Computed values

| Compound | Symmetry | Theory | Result |
|---|---|---|---|
| UNi2Ru | P4/mmm | r2SCAN | average QTAIM atomic volume of U 16.9 Å^3; average QTAIM atomic volume of Ni 12.1 Å^3; average QTAIM atomic volume of Ru 15.6 Å^3 |
| BaRhInGe | P4/nmm | r2SCAN | average QTAIM atomic volume of Ba 30.1 Å^3; average QTAIM atomic volume of Rh 19.7 Å^3; average QTAIM atomic volume of In 36.1 Å^3; average QTAIM atomic volume of Ge 23.6 Å^3 |
| K5BiCl8 | I-4 | r2SCAN+rVV10 | average QTAIM atomic volume of K 20.2 Å^3; average QTAIM atomic volume of Bi 20.2 Å^3; average QTAIM atomic volume of Cl 31.6 Å^3 |
| Y2PtS | R-3m | r2SCAN | average QTAIM atomic volume of Y 15.2 Å^3; average QTAIM atomic volume of Pt 33.2 Å^3; average QTAIM atomic volume of S 28.6 Å^3 |
| La3Ru4P4 | Immm | r2SCAN | average QTAIM atomic volume of La 20.1 Å^3; average QTAIM atomic volume of Ru 18.4 Å^3; average QTAIM atomic volume of P 17.6 Å^3 |
| V4Zn | I4/mmm | r2SCAN | average QTAIM atomic volume of V 13.1 Å^3; average QTAIM atomic volume of Zn 16.2 Å^3 |
| Au6Zn7 | R-3m | r2SCAN | average QTAIM atomic volume of Au 20.0 Å^3; average QTAIM atomic volume of Zn 11.9 Å^3 |
| CaPdAl2 | Cmcm | r2SCAN | average QTAIM atomic volume of Ca 14.2 Å^3; average QTAIM atomic volume of Pd 33.4 Å^3; average QTAIM atomic volume of Al 16.1 Å^3 |